Simulation summary

## La3ScO6 (space group P2_1/c)
hybrid DFT (HSE06) results
net magnetization: 0.00 μB/atom

## MgIn2SnP4 (space group P-42m)
G0W0@r2SCAN (with r2SCAN's spin-orbit coupling added) results
calculated direct bandgap Eg,dir (G0W0 with SOC): 1.59 eV
calculated difference between the direct and fundamental band gaps (G0W0+SOC): 0.00 eV

## BiCd2O2(AsO4) (space group Cmc21)
hybrid DFT (HSE06) results
calculated smallest direct gap: 3.92 eV
volumetric mass density: 6.90 g/cc
energy relative to competing phases: -21 meV atom⁻¹

## barium hexafluorostannate (space group R-3)
r2SCAN+rVV10 results
volumetric mass density: 5.41 g/cc
energy relative to competing phases: -121 meV atom⁻¹
crystal binding energy relative to isolated atoms: 4.80 eV/atom